First-principles data

r2SCAN predicts that SnZn7S7Se (space group P3m1, #156) has an E_f of -0.85 eV per atom.
SevenNet-l3i5 (machine-learned potential) predicts that Ga7AlP4As4 (space group R3m, #160) has an E_f of -0.40 eV per atom.
HSE06 predicts that Zr3Bi2Sn (space group Cmcm, #63) has an E_f of -0.47 eV per atom.
LDA gives IrAuCu4 (space group Pmmm) (remark: doubtful: it includes the strain energy of another functional's geometry) an E_f of 0.09 eV per atom.
PBEsol gives Al3GaNPAs2 (space group Cm) an E_f of -0.51 eV per atom.
LDA gives Zn2Cd2SSe2Te (space group Amm2, #38) (remark: doubtful: it includes the strain energy of another functional's geometry) an E_f of -0.53 eV per atom.
PET-OMat-S (machine-learned potential) predicts that Ag2Cu2Zn (space group R-3m) has an E_f of 0.04 eV per atom.
LDA gives WMoPt2 (space group P4/mmm, #123) an E_f of -0.26 eV per atom.
PET-OMat-S (machine-learned potential) predicts that CsKGe2Sb2 (space group P3m1, #156) has an E_f of -0.24 eV per atom.
HSE06 gives LiCd2AlTe4 (space group I-42m, #121) an E_f of -0.72 eV per atom.
RPA@r²SCAN gives SnS (space group P21/m, #11) an E_f of -0.57 eV per atom. Experimentally, SnS (Pnma) has a formation enthalpy of -100 kJ/mol (298 K).
MS-B86bl predicts that BaLaFe2O6 (space group P4/mmm, #123) (remark: doubtful: it includes the strain energy of another functional's geometry) has an E_f of -2.12 eV per atom.